Simulation summary

- CsNa7Br2 (P4/mmm), (105) surface: r2SCAN+rVV10 vacuum work function 2.55 eV
- CsCuO₂ (R-3, No. 148): r2SCAN+U incompressibility 17 GPa
- Zr₆N₅ (P4/mmm, No. 123): isotropic Eliashberg theory in r2SCAN isotropic Migdal–Eliashberg critical temperature 20.7 K
- BaSbF₅ (P4/nmm, No. 129): r2SCAN+rVV10 lowest zone-center optical phonon frequency 83 cm^-1, max. Gamma-point phonon frequency (incl. LO/TO splitting) 507 cm^-1, out-of-plane static relative permittivity εr 5.77
- Sr₃Eu₃Mg₂Si₄O₁₆ (P2/c, No. 13), temperature: 300: DFT-r2SCAN (remark: without scattering by spins) direction-averaged phonon thermal conductivity of the isotopically pure crystal at 300 K from the Boltzmann transport equation with r2SCAN 1.34 W m-1 K-1
- PtHg₂ (P4/mmm, No. 123), (1 0 0) surface: DFT-PBEsol vacuum work function 4.42 eV
- Bi₄Ge₃Se₆S₆ (R3c, No. 161): DFT-r2SCAN formation energy from the elements -0.35 eV/atom
- SrZnBiH (P4/nmm, No. 129): DFT-HSE06 frequency of the highest optical mode at Γ calculated with the HSE06 hybrid functional, neglecting LO–TO splitting 811 cm^-1, HSE06 integrated intensity of the strongest infrared band 3998 km/mol per formula unit, total IR intensity per unit volume (HSE06) 86.14 km/mol per Å³, fraction of the total IR intensity in the strongest line (HSE06) 51 %